Relaxed structures from a DFT study of Ga on As's site near the interface of Al2O3 on In0.5Ga0.5As(110)

They can include metastable forms and reference structures, such as a clean host or a free molecule. Learned potentials proposed many of the starting structures, and made any amorphous part.

A periodic cell (Al60As53Ga31H4In24O90, charge -2), relaxed in r2SCAN:
262
Lattice="11.849 0 0 0 12.4576 0 0.4713 -0.3127 30.4117" pbc="T T T"
As 1.656 4.131 0.094
As 1.616 8.249 0.161
As 7.357 8.275 0.154
As 1.628 12.45 0.29
As 7.814 4.164 0.431
Ga 3.088 6.207 0.455
Ga 9.062 1.917 0.651
Ga 8.892 6.472 0.658
Ga 8.93 10.04 0.717
Ga 2.767 2.107 0.833
Ga 2.734 10.309 0.789
As 7.719 12.293 0.781
H 8.522 12.307 2.065
In 0.224 4.141 2.317
In 0.269 8.232 2.426
In 6.052 8.225 2.449
In 6.107 4.181 2.497
As 4.423 6.179 2.546
As 10.433 6.21 2.54
In 0.161 12.37 2.483
As 10.482 2.045 2.615
As 4.451 2.127 2.591
As 4.392 10.268 2.584
As 10.437 10.253 2.624
In 5.837 12.406 2.69
As 1.68 4.128 4.532
As 1.717 -0.048 4.604
Ga 8.994 2.028 4.646
As 7.652 4.115 4.609
Ga 3.116 6.16 4.635
Ga 9.03 6.194 4.631
As 1.727 8.223 4.602
As 7.62 8.249 4.566
Ga 3.054 2.067 4.671
Ga 3.051 10.313 4.679
Ga 8.986 10.32 4.651
As 7.593 12.407 4.656
In 0.117 -0.038 6.697
As 4.419 2.038 6.725
As 10.354 2.026 6.7
In 0.118 4.102 6.658
In 6.043 4.103 6.714
As 4.436 6.168 6.7
As 10.355 6.171 6.703
In 0.106 8.243 6.678
In 6.031 8.246 6.679
As 4.428 10.324 6.708
As 10.373 10.336 6.682
In 6.012 -0.045 6.767
As 7.644 8.269 8.737
As 7.632 -0.065 8.802
As 1.69 -0.041 8.784
Ga 8.979 2.016 8.793
Ga 3.045 2.059 8.819
As 1.645 4.105 8.769
As 7.625 4.096 8.793
Ga 3.047 6.156 8.767
Ga 8.982 6.182 8.798
As 1.679 8.246 8.764
Ga 3.043 10.327 8.779
Ga 9.007 10.336 8.758
As 10.316 2.049 10.845
As 4.452 6.199 10.782
In 6.042 8.245 10.821
As 4.451 10.325 10.795
As 10.334 10.334 10.829
In 6.02 -0.034 10.887
In 11.929 -0.023 10.884
As 4.417 1.999 10.873
In 5.989 4.088 10.872
As 10.334 6.143 10.853
In 11.928 8.235 10.874
In 11.999 4.082 11.005
Ga 3.026 6.127 12.821
Ga 8.875 10.357 12.846
As 1.745 -0.084 12.917
Ga 8.947 2.028 12.936
Ga 1.791 4.102 12.948
Ga 8.956 6.165 12.935
As 1.747 8.26 12.89
Ga 3.091 10.325 12.86
As 7.543 -0.016 13.019
Ga 3.021 2.064 12.998
As 7.551 4.103 12.992
As 7.575 8.234 12.95
In 11.814 -0.073 14.835
As 10.255 10.297 14.844
As 10.434 2.103 14.929
As 4.341 6.187 14.95
In 11.903 8.293 14.901
As 4.522 10.394 14.887
In 0.27 4.132 14.967
As 10.388 6.143 14.981
In 5.956 8.221 15.049
In 5.907 4.081 15.091
As 4.428 1.949 15.154
In 6.207 -0.017 15.35
Ga 2.591 6.454 16.674
Ga 2.943 10.283 16.736
As 1.549 -0.095 16.939
As 7.85 3.886 16.945
Ga 8.941 10.273 16.922
Ga 2.777 2.02 17.003
Ga 8.97 6.066 16.956
As 1.311 8.449 17.135
Ga 9.452 1.852 17.153
As 7.553 8.101 17.171
As 1.476 4.245 17.388
As 7.823 -0.023 17.463
H 3.872 10.356 18.026
H 7.151 3.956 18.291
O 3.586 6.652 18.313
O 10.35 9.944 18.298
O 10.698 2.718 18.413
O 9.952 5.5 18.835
O 3.408 1.421 18.914
Al 11.258 4.32 18.966
O 10.432 0.396 19.15
O 4.963 4.052 19.129
Al 11.019 11.295 19.201
Al 2.111 0.132 19.282
Al 3.74 5.259 19.359
Al 3.88 7.834 19.572
Al 7.056 8.426 19.61
O 5.18 9.015 19.594
Al 9.756 9.074 19.739
O 8.064 9.85 19.703
O 0.821 11.147 19.748
Al 11.142 1.768 19.942
O 8.779 7.635 19.889
Al 4.025 2.662 19.992
O 6.285 11.548 20.077
Al 9.015 5.996 20.241
O 1.099 1.341 20.27
O 2.8 4.048 20.276
Al 4.874 10.601 20.338
O 3.228 11.292 20.288
O 5.943 2.289 20.414
Al 6.235 4.011 20.369
O 2.339 8.38 20.376
O 7.351 5.374 20.534
O 0.804 5.747 20.499
O 4.515 6.465 20.511
Al 1.928 10.112 20.564
Al 6.336 0.665 20.748
O 10.955 3.585 20.686
O 11.302 8.513 20.706
O 10.084 10.698 20.785
Al 8.139 11.19 20.758
Al 0.841 7.413 20.944
O 8.061 0.514 21.126
O 6.703 7.927 21.392
Al 1.688 4.611 21.515
Al 5.935 6.304 21.591
O 10.688 1.21 21.727
O 3.559 2.108 21.689
Al 1.86 1.773 21.787
O 5.46 4.479 21.924
O 9.856 5.911 21.867
Al 11.193 9.931 21.985
O 5.287 0.406 22.093
O 4.995 10.174 22.12
Al 9.025 1.402 22.241
Al 10.26 4.178 22.215
O 1.205 9.955 22.174
O 7.773 10.472 22.397
O 1.148 3.184 22.535
Al 6.474 9.237 22.543
O 8.772 3.14 22.61
O 2.637 5.414 22.77
O 0.598 7.114 22.769
O 1.433 0.489 22.971
Al 4.843 1.966 22.992
Al 10.649 7.145 22.995
Al 11.487 0.413 23.073
O 5.207 6.584 23.171
O 10.424 8.872 23.201
Al 4.784 11.6 23.244
Al 4.343 5.014 23.344
O 11.05 11.233 23.311
O 8.95 0.429 23.726
O 11.151 4.368 23.726
Al 1.981 9.652 23.729
O 6.477 1.969 23.896
Al 1.982 6.616 23.94
O 2.917 8.176 23.853
Al 7.972 11.371 23.942
Al 7.626 3.306 24.103
O 4.298 3.405 24.06
O 3.22 10.891 24.144
O 4.118 0.727 24.169
O 6.159 8.724 24.185
O 6.278 11.679 24.212
Al 0.49 2.981 24.312
O 11.206 1.54 24.398
Al 4.552 7.637 24.415
Al 2.371 0.551 24.492
O 10.144 6.697 24.622
Al 10.728 10.029 24.605
O 6.949 4.754 24.658
O 3.633 6.025 24.937
O 0.712 9.674 24.925
O 2.085 2.224 24.973
O 8.871 10.267 24.966
Al 9.524 1.272 25.237
Al 6.036 0.681 25.267
Al 11.254 5.324 25.265
O 8.845 2.917 25.351
O 0.927 6.388 25.413
Al 3.711 2.781 25.59
O 12.115 3.833 25.874
Al 6.574 8.513 25.904
O 7.737 0.479 25.976
Al 3.34 11.017 25.981
O 2.074 -0.207 26.053
O 7.543 7.013 26.074
O 4.844 8.178 26.14
Al 9.295 7.026 26.153
O 5.045 1.803 26.344
Al 6.872 5.312 26.288
O 4.943 11.447 26.328
O 10.785 10.318 26.377
Al 3.805 5.603 26.663
O 3.013 3.981 26.755
O 10.212 5.638 26.764
O 2.538 9.701 26.837
Al 0.669 9.943 26.775
Al 8.997 10.098 26.791
O 10.1 1.412 26.891
O 7.153 9.817 26.939
O 5.4 5.43 27.094
Al 9.004 3.048 27.156
Al 1.201 6.817 27.154
Al 1.342 3.666 27.283
O 9.468 8.366 27.281
O 2.92 6.959 27.447
O 7.757 4.312 27.481
Al 3.758 8.562 27.534
O 12.162 8.275 27.583
Al 7.939 0.344 27.738
Al 5.773 10.73 27.709
Al 1.779 0.311 27.84
O 0.96 1.963 27.821
O 0.755 5.276 27.96
O 0.514 11.448 27.96
O 9.091 11.466 27.981
Al 4.987 1.216 28.089
O 3.418 0.565 28.245
O 6.301 -0.122 28.31
Al 11.104 1.849 28.251
O 8.053 1.996 28.278
O 10.423 3.5 28.319
Al 10.869 5.205 28.356
O 4.757 9.576 28.506
Al 10.679 8.25 28.623
Al 10.741 11.477 28.789
Al 6.967 3.334 28.855
O 5.445 2.584 29.024
O 10.521 6.605 29.349
O 10.715 0.699 29.503
O 10.595 9.81 29.485
H 4.62 5.912 29.709

A periodic cell (Al60As53Ga31H4In24O90, charge -1, net moment 1 μB), relaxed in r2SCAN:
262
Lattice="11.849 0 0 0 12.4576 0 0.4713 -0.3127 30.4117" pbc="T T T"
As 1.64 4.137 0.121
As 1.605 8.253 0.168
As 7.346 8.276 0.158
As 1.618 0 0.298
As 7.803 4.162 0.43
Ga 3.074 6.211 0.469
Ga 9.051 1.917 0.65
Ga 8.881 6.471 0.656
Ga 8.921 10.04 0.718
Ga 2.718 10.316 0.8
As 7.708 12.295 0.786
Ga 2.752 2.112 0.855
H 8.514 12.307 2.069
In 0.207 4.145 2.34
In 0.255 8.236 2.429
In 6.04 8.228 2.45
In 6.094 4.184 2.495
As 10.419 6.215 2.546
In 0.147 12.375 2.487
As 10.467 2.048 2.622
As 4.437 2.134 2.615
As 4.41 6.183 2.562
As 4.382 10.273 2.591
As 10.424 10.258 2.631
In 5.824 12.413 2.69
As 1.704 -0.043 4.612
Ga 8.98 2.035 4.647
As 1.665 4.133 4.562
As 7.638 4.121 4.612
Ga 3.101 6.166 4.648
Ga 9.015 6.2 4.628
As 1.713 8.23 4.609
As 7.607 8.255 4.57
As 7.578 -0.042 4.662
Ga 3.038 2.072 4.692
Ga 3.039 10.32 4.681
Ga 8.971 10.327 4.653
In 0.103 -0.033 6.698
As 10.341 2.031 6.706
In 6.031 4.109 6.713
In 11.949 4.11 6.683
As 4.423 6.172 6.717
As 10.341 6.18 6.705
In 6.017 8.252 6.677
In 11.938 8.254 6.677
As 4.42 10.332 6.71
As 10.352 10.346 6.692
In 5.999 -0.035 6.769
As 4.403 2.049 6.755
As 7.626 8.276 8.741
As 1.684 -0.036 8.785
As 7.608 -0.049 8.818
Ga 8.964 2.023 8.786
Ga 3.029 2.065 8.845
As 1.63 4.115 8.81
As 7.611 4.103 8.8
Ga 3.037 6.166 8.78
Ga 8.963 6.193 8.784
As 1.674 8.255 8.761
Ga 3.038 10.333 8.772
Ga 8.989 10.348 8.764
As 10.307 2.037 10.844
As 4.439 6.2 10.804
As 10.316 6.176 10.843
In 6.035 8.25 10.826
As 4.451 10.335 10.788
As 10.338 10.342 10.825
In 5.995 -0.013 10.902
In 11.939 -0.021 10.882
As 4.377 2.031 10.93
In 5.989 4.096 10.883
In 11.936 8.249 10.867
In 11.923 4.101 11.012
Ga 8.888 10.356 12.833
As 1.751 -0.1 12.924
Ga 8.936 2.024 12.918
Ga 1.823 4.096 12.887
Ga 3.046 6.153 12.863
Ga 8.956 6.175 12.921
As 7.582 8.24 12.946
As 1.758 8.272 12.888
Ga 3.122 10.322 12.858
As 7.548 -0.02 13.014
As 7.565 4.109 12.998
Ga 3.029 2.022 13.105
As 10.255 10.279 14.84
In 11.843 -0.125 14.851
As 10.431 2.035 14.918
In 11.944 8.315 14.909
As 4.549 10.393 14.883
In 12.031 4.076 14.995
As 4.38 6.193 14.965
As 10.421 6.165 14.95
In 5.949 4.088 15.111
In 5.992 8.228 15.053
As 4.475 1.951 15.19
In 6.24 -0.03 15.344
Ga 2.623 6.456 16.671
Ga 2.984 10.298 16.74
As 1.578 -0.093 16.938
Ga 8.955 10.264 16.922
Ga 2.812 2.01 17.016
As 7.905 3.865 16.957
Ga 9.028 6.042 16.976
As 1.352 8.46 17.14
Ga 9.542 1.844 17.224
As 7.59 8.079 17.165
As 1.504 4.247 17.31
As 7.857 -0.02 17.45
H 3.933 10.395 18.01
H 7.214 3.965 18.305
O 3.587 6.632 18.324
O 10.359 9.961 18.29
O 10.786 2.772 18.431
O 9.986 5.521 18.841
O 3.416 1.424 18.912
Al 11.329 4.384 19.037
O 10.462 0.438 19.102
O 4.992 4.047 19.132
Al 11.014 11.317 19.202
Al 2.116 0.127 19.291
Al 3.792 5.264 19.384
Al 3.882 7.831 19.573
Al 7.063 8.423 19.608
O 5.185 9.009 19.578
Al 9.762 9.081 19.726
O 8.068 9.853 19.688
O 0.816 11.156 19.746
O 8.786 7.64 19.883
Al 11.168 1.79 19.954
Al 4.038 2.662 19.993
O 6.286 11.549 20.062
O 2.797 4.06 20.241
Al 9.024 6.003 20.243
O 1.115 1.346 20.275
Al 4.875 10.597 20.325
O 3.223 11.274 20.271
O 5.952 2.282 20.416
Al 6.258 4 20.382
O 0.753 5.702 20.436
O 2.327 8.358 20.361
O 7.366 5.369 20.533
O 4.538 6.475 20.515
Al 1.917 10.097 20.551
O 10.957 3.588 20.714
O 11.307 8.518 20.678
Al 6.333 0.656 20.757
O 10.087 10.712 20.771
Al 8.133 11.184 20.758
Al 0.819 7.385 20.907
O 8.062 0.507 21.12
O 6.713 7.926 21.388
Al 1.682 4.601 21.497
Al 5.953 6.302 21.6
O 10.689 1.196 21.713
O 3.564 2.126 21.685
Al 1.87 1.771 21.798
O 5.467 4.48 21.918
O 9.851 5.91 21.868
Al 11.197 9.932 21.975
O 5.266 0.396 22.084
O 4.995 10.167 22.103
Al 9.027 1.393 22.238
Al 10.24 4.177 22.232
O 1.206 9.949 22.165
O 7.775 10.467 22.391
O 1.152 3.186 22.531
Al 6.474 9.236 22.54
O 8.762 3.129 22.608
O 2.642 5.42 22.731
O 0.59 7.075 22.726
O 1.434 0.486 22.971
Al 4.84 1.956 23
Al 10.646 7.137 22.996
Al 11.486 0.407 23.07
O 5.212 6.579 23.171
O 10.433 8.865 23.184
Al 4.775 11.586 23.237
Al 4.343 5.011 23.338
O 11.05 11.227 23.301
O 8.952 0.421 23.722
O 11.145 4.366 23.728
Al 1.981 9.647 23.724
O 2.909 8.166 23.833
O 6.468 1.951 23.896
Al 1.979 6.605 23.92
Al 7.97 11.366 23.942
Al 7.613 3.289 24.108
O 4.294 3.402 24.055
O 3.228 10.875 24.142
O 4.109 0.717 24.166
O 6.153 8.723 24.178
O 6.272 11.667 24.196
Al 0.484 2.98 24.313
O 11.203 1.538 24.39
Al 4.545 7.636 24.405
Al 2.364 0.557 24.496
O 10.141 6.698 24.622
Al 10.727 10.022 24.597
O 6.944 4.745 24.651
O 3.618 6.015 24.919
O 0.709 9.664 24.916
O 2.081 2.229 24.971
O 8.87 10.254 24.956
Al 9.52 1.263 25.237
Al 6.014 0.648 25.28
O 8.838 2.907 25.35
Al 11.248 5.323 25.267
O 0.922 6.386 25.396
Al 3.71 2.785 25.591
O 12.107 3.831 25.873
Al 6.569 8.509 25.897
O 2.069 -0.211 26.049
O 7.731 0.46 25.971
Al 3.343 11.02 25.979
O 7.539 7.009 26.068
O 4.837 8.173 26.127
Al 9.29 7.027 26.154
O 5.035 1.799 26.344
Al 6.867 5.308 26.28
O 4.951 11.467 26.314
O 10.784 10.319 26.367
Al 3.796 5.604 26.651
O 3.006 3.982 26.752
O 10.209 5.639 26.764
O 2.536 9.704 26.829
Al 0.666 9.943 26.768
Al 8.996 10.096 26.784
O 10.097 1.408 26.89
O 7.149 9.816 26.927
O 5.391 5.43 27.078
Al 1.195 6.817 27.142
Al 8.999 3.046 27.154
Al 1.336 3.665 27.278
O 9.465 8.367 27.282
O 2.913 6.959 27.435
O 7.751 4.31 27.476
Al 3.753 8.56 27.522
O 12.159 8.274 27.579
Al 7.937 0.34 27.735
Al 5.774 10.732 27.701
Al 1.774 0.308 27.838
O 0.957 1.963 27.823
O 0.751 5.276 27.954
O 0.509 11.446 27.961
O 9.089 11.462 27.979
Al 4.979 1.212 28.092
O 3.414 0.548 28.245
O 6.298 -0.124 28.308
Al 11.1 1.847 28.252
O 8.047 1.993 28.273
O 10.418 3.499 28.318
Al 10.865 5.205 28.357
O 4.753 9.579 28.487
Al 10.677 8.25 28.624
Al 6.96 3.33 28.85
Al 10.736 11.476 28.792
O 5.437 2.582 29.024
O 10.515 6.604 29.351
O 10.706 0.699 29.507
O 10.59 9.808 29.49
H 4.612 5.911 29.729

A periodic cell (Al60As53Ga31H4In24O90, charge +2), relaxed in HSE06:
262
Lattice="11.849 0 0 0 12.4576 0 0.4713 -0.3127 30.4117" pbc="T T T"
As 1.662 4.156 0.17
As 1.642 8.248 0.184
As 7.357 8.266 0.179
As 1.652 0.01 0.303
As 7.815 4.139 0.422
Ga 3.11 6.213 0.489
Ga 9.074 1.907 0.634
Ga 8.897 6.457 0.648
Ga 8.946 10.026 0.718
Ga 2.744 10.321 0.808
As 7.754 12.284 0.829
Ga 2.781 2.125 0.874
H 8.582 12.294 2.101
In 0.23 4.146 2.366
In 0.285 8.235 2.419
In 6.133 4.182 2.486
As 10.453 6.215 2.549
In 6.072 8.23 2.46
In 0.184 12.379 2.473
As 10.504 2.046 2.618
As 4.48 2.139 2.64
As 4.46 6.182 2.582
As 4.429 10.278 2.599
As 10.471 10.261 2.628
In 5.858 12.419 2.682
As 1.747 -0.037 4.607
Ga 9.021 2.041 4.624
As 1.718 4.139 4.593
As 7.682 4.126 4.611
Ga 3.143 6.182 4.647
Ga 9.054 6.205 4.611
As 1.756 8.241 4.602
As 7.658 8.263 4.572
Ga 9.014 10.34 4.632
As 7.621 -0.032 4.656
Ga 3.084 2.071 4.698
Ga 3.088 10.33 4.668
In 0.127 8.279 6.636
In 0.149 -0.027 6.663
In 6.066 -0.02 6.749
As 10.394 2.038 6.712
In 0.128 4.121 6.666
In 6.09 4.113 6.691
As 4.493 6.18 6.714
As 10.396 6.198 6.71
In 6.076 8.262 6.652
As 4.494 10.345 6.702
As 10.394 10.365 6.688
As 4.469 2.055 6.77
As 1.724 8.286 8.722
As 7.677 8.291 8.739
Ga 3.112 10.345 8.735
Ga 9.038 10.368 8.745
As 1.733 -0.042 8.76
As 7.649 -0.019 8.833
Ga 3.111 2.01 8.844
Ga 9.02 2.038 8.767
As 1.778 4.129 8.806
As 7.661 4.114 8.804
Ga 3.122 6.245 8.751
Ga 9.007 6.207 8.754
In 11.75 4.152 10.574
In 0.175 -0.057 10.842
As 4.516 6.222 10.778
In 6.109 8.29 10.817
In 12.013 8.328 10.805
As 4.508 10.355 10.771
As 10.374 10.364 10.818
In 6.049 -0.002 10.91
As 10.383 1.997 10.904
In 6.059 4.108 10.88
As 10.361 6.281 10.888
As 4.407 2.065 10.973
Ga 3.089 6.355 12.766
Ga 8.948 10.349 12.833
Ga 2.15 4.08 12.944
As 7.629 8.239 12.941
As 1.744 8.355 12.881
Ga 3.23 10.317 12.851
As 1.742 12.269 12.941
As 7.607 -0.022 13
Ga 8.966 2.034 12.959
As 7.613 4.11 12.995
Ga 8.984 6.17 12.957
Ga 3.1 1.8 13.137
As 4.38 6.133 14.907
In 11.982 8.329 14.94
As 10.265 10.255 14.862
As 4.612 10.366 14.876
In 11.888 12.262 14.916
As 10.439 1.941 14.972
As 10.444 6.194 14.973
In 6.031 8.189 15.029
In 6.04 4.07 15.118
As 4.523 1.952 15.187
In 11.854 4.032 15.242
In 6.286 -0.055 15.298
Ga 2.663 6.456 16.663
Ga 3.051 10.292 16.736
As 1.66 -0.104 16.925
Ga 8.93 10.229 16.934
Ga 2.861 2.001 17.036
As 7.947 3.804 16.975
Ga 9.022 6.005 17.041
As 1.408 8.47 17.135
As 7.573 8.049 17.171
As 1.573 4.242 17.276
As 7.84 -0.043 17.422
Ga 9.675 1.708 17.408
H 4.018 10.402 17.983
H 7.141 3.997 18.241
O 3.597 6.613 18.323
O 10.326 9.987 18.292
O 10.877 2.841 18.484
O 3.396 1.446 18.907
O 9.957 5.539 18.871
O 10.495 0.507 18.998
O 4.99 4.047 19.152
Al 11.329 4.462 19.18
Al 10.964 11.343 19.221
Al 2.098 0.123 19.308
Al 3.818 5.278 19.423
Al 3.851 7.839 19.57
Al 7.025 8.437 19.636
O 5.154 9.017 19.576
Al 9.727 9.098 19.729
O 8.036 9.867 19.683
O 0.776 11.176 19.728
O 8.746 7.654 19.865
Al 11.184 1.828 19.999
Al 4.017 2.675 20.009
O 6.252 11.562 20.067
O 2.765 4.087 20.214
O 3.182 11.248 20.233
O 1.108 1.349 20.288
Al 8.975 6.026 20.271
O 2.268 8.338 20.322
Al 4.845 10.601 20.341
O 5.925 2.282 20.434
Al 6.234 3.998 20.429
O 0.669 5.659 20.381
O 7.333 5.371 20.541
O 4.516 6.505 20.524
Al 1.861 10.083 20.529
O 11.271 8.53 20.652
Al 6.293 0.658 20.793
O 10.899 3.59 20.772
O 10.06 10.738 20.759
Al 8.068 11.179 20.782
Al 0.758 7.368 20.886
O 8.029 0.507 21.115
O 6.686 7.937 21.398
Al 1.655 4.598 21.498
Al 5.92 6.314 21.619
O 10.65 1.163 21.681
O 3.533 2.149 21.685
Al 1.849 1.774 21.822
O 5.424 4.501 21.923
O 9.804 5.92 21.88
Al 11.169 9.935 21.978
O 5.193 0.388 22.081
O 1.176 9.94 22.148
O 4.959 10.168 22.105
Al 8.995 1.389 22.242
Al 10.17 4.188 22.275
O 7.739 10.467 22.404
O 1.12 3.195 22.52
O 8.716 3.118 22.62
Al 6.435 9.241 22.562
O 2.612 5.431 22.708
O 0.55 7.039 22.685
O 1.395 0.49 22.974
Al 4.797 1.949 23.017
Al 10.616 7.133 23.014
Al 11.447 0.405 23.067
O 5.176 6.584 23.181
O 10.416 8.861 23.177
Al 4.729 11.581 23.249
O 11.025 11.223 23.293
Al 4.308 5.018 23.354
O 8.929 0.415 23.715
O 11.112 4.375 23.733
Al 1.946 9.651 23.722
O 2.865 8.165 23.824
O 6.423 1.934 23.892
Al 1.948 6.602 23.915
Al 7.935 11.372 23.968
Al 7.56 3.269 24.129
O 4.255 3.401 24.051
O 3.19 10.875 24.141
O 4.062 0.715 24.171
O 6.112 8.718 24.187
O 6.233 11.665 24.183
Al 0.444 2.984 24.309
O 11.156 1.552 24.363
Al 4.502 7.64 24.407
Al 2.32 0.56 24.502
O 10.107 6.698 24.629
Al 10.701 10.023 24.6
O 6.897 4.728 24.659
O 3.572 6.011 24.907
O 0.675 9.67 24.911
O 2.041 2.234 24.963
O 8.853 10.254 24.954
Al 9.482 1.263 25.233
Al 5.964 0.624 25.292
Al 11.216 5.326 25.273
O 8.793 2.896 25.356
O 0.886 6.387 25.384
Al 3.678 2.781 25.589
O 12.069 3.83 25.864
Al 6.532 8.487 25.904
O 2.031 -0.209 26.047
O 7.699 0.435 25.953
Al 3.31 11.027 25.981
O 7.505 6.993 26.07
O 4.798 8.16 26.124
Al 9.252 7.018 26.16
O 4.996 1.792 26.345
Al 6.828 5.293 26.288
O 4.922 11.474 26.299
O 10.758 10.31 26.373
Al 3.76 5.605 26.643
O 2.974 3.98 26.742
O 10.178 5.637 26.763
O 2.505 9.707 26.82
Al 0.639 9.941 26.769
Al 8.967 10.086 26.782
O 10.068 1.4 26.878
O 7.118 9.805 26.914
O 5.35 5.426 27.073
Al 1.163 6.81 27.135
Al 8.962 3.036 27.157
Al 1.304 3.661 27.253
O 9.433 8.359 27.281
O 2.878 6.957 27.43
O 7.706 4.289 27.484
Al 3.717 8.559 27.511
O 12.135 8.268 27.58
Al 7.905 0.325 27.719
Al 5.744 10.724 27.682
Al 1.743 0.311 27.83
O 0.931 1.971 27.827
O 0.726 5.262 27.946
O 0.484 11.451 27.963
O 9.058 11.453 27.976
Al 4.946 1.195 28.089
O 3.382 0.528 28.241
Al 11.07 1.845 28.234
O 6.269 -0.137 28.295
O 8.021 1.972 28.27
O 10.385 3.493 28.311
Al 10.841 5.196 28.345
O 4.719 9.579 28.467
Al 10.65 8.244 28.611
Al 10.706 11.472 28.773
Al 6.931 3.3 28.852
O 5.414 2.548 29.042
O 10.499 6.594 29.347
O 10.682 0.701 29.498
O 10.57 9.803 29.482
H 4.664 5.902 29.76
